First-principles data

Formula & Symmetry & Case & Functional & Remark & Result \\
\hline
tetragonal NiAu(101) slab & P4/nmm & 10.4 Å film & HSE06 & doubtful: it includes the strain energy of another functional's geometry & surface energy per unit area 0.93 J m⁻² \\
tetragonal Nb3Au(110) slab & P4/mmm & 7.1 Å film & PBEsol & - & WF 4.51 eV \\
orthorhombic Nb2CN & Cmc2_1 & substitutional B on the N site, 1 in 8 & r2SCAN & - & ΔE_sub 3.67 eV \\
tetragonal Pt2Cu(001) slab & I4/mmm & 5.6 Å film & SCAN+rVV10 & - & WF 5.96 eV \\
trigonal Ba7Sr4Ca & P-3m1 & substitutional La on the Sr site (site 1 of 2), 1 in 16 & PBEsol & doubtful & ΔE_sub 0.70 eV \\
triclinic Cd7S6Se & P1 & - & DD-RSH-CAM & - & calculated largest gap near EF 2.462 eV; calculated E_gap (HOMO-LUMO) 2.462 eV \\
chalcopyrite CuGaSe2 & - & - & LDA & - & calculated E_gap (HOMO-LUMO) 0.051 eV \\
tetragonal LiYS2 & I4_1/amd & neutral O at an interstitial site, 32-atom cell, from the pure elements & MACE-MPA-0 (machine-learned potential) & - & ΔEf -1.32 eV \\
monoclinic CoCl3 & C2/m & atomically thin sheet, 3 layers & LDA & doubtful & mh* (harmonic average over directions) 2.431 m0 \\
AlB2-type CrB2 & - & substitutional P on the B site, 6.25% P & PBEsol & - & DOS near EF (about ±0.4 eV) 0.736 states/eV per atom; spin polarization near EF 42.27 %; net spin magnetic moment per cell 9.403 μB; maximum local spin moment 1.214 μB \\
rhombohedral FrNbF6(11-20) slab & R-3 & 12.2 Å film & PBEsol & - & CBM depth below vacuum 3.90 eV \\
Ag3PSe4 & P-43n & neutral P vacancy, 32-atom cell & DD-r2SCANH & doubtful: the moment doesn't fit the electron count, so bands are partly filled on this k-mesh & calculated E_gap (HOMO-LUMO) 0.000 eV; net spin magnetic moment per cell 3.5 μB; maximum local spin moment 0.414 μB \\